{"compound": "CsTlI2", "space_group": "R3m", "method": "GGA-PBEsol", "static dielectric constant ε0": 9.8}
{"compound": "Pt5Ge", "space_group": "P-1", "method": "GGA-PBEsol", "density of states within about 0.4 eV of the Fermi energy [states/eV per atom]": 0.848}
{"compound": "rhombohedral In3AlCd2O8", "space_group": "R-3m", "method": "GGA-PBEsol", "electron effective mass m* [m₀]": 0.19}
{"compound": "GeGaAsTe", "space_group": "P3m1", "method": "r²SCAN+D3(BJ)", "volume per atom [Å^3/atom]": 26.8}
{"compound": "rhombohedral TiHf2N2", "space_group": "R-3m", "system": "with the lattice vectors of Hf2ZrN2", "method": "r²SCAN+rVV10", "density of states within about 0.2 eV of the Fermi energy [states/eV per atom]": 0.437}
{"compound": "cubic Cs2SiH6", "space_group": "Fm-3m", "method": "PET-OMAD-S (machine-learned potential)", "volume per atom [Å^3/atom]": 16.3}
{"compound": "Zr2Ti3VO2", "space_group": "Imm2", "system": "-2.4% uniaxial strain along [010]", "method": "r2SCAN meta-GGA", "minimum optical phonon frequency ω_min at the Γ point (imaginary modes negative) [cm-1]": 148.0}
{"compound": "orthorhombic In4GaAs4N", "space_group": "Imm2", "method": "r2SCAN meta-GGA", "density of states within about 0.4 eV of the Fermi energy [states/eV per atom]": 0.058, "maximum zone-centre vibrational frequency of the computational cell [cm-1]": 493.9}
{"compound": "monoclinic Al4NbTi3", "space_group": "Pm", "method": "MACE-MPA-0 (machine-learned potential)", "remark": "without LO-TO splitting", "highest Γ-point phonon frequency [cm-1]": 292}
{"compound": "rhombohedral Ni4BaO8", "space_group": "R-3m", "method": "GGA-PBEsol", "magnetic moment [μ_B/atom]": 0.15}
{"compound": "monoclinic Al2Cu2S3Te", "space_group": "C2", "method": "HSE06 hybrid DFT", "calculated smallest valence-to-conduction band gap at the same k-point [eV]": 2.400}
{"compound": "trigonal Al3GaIn2As6", "space_group": "P31m", "method": "GGA-PBEsol", "calculated electronic band gap [eV]": 0.72}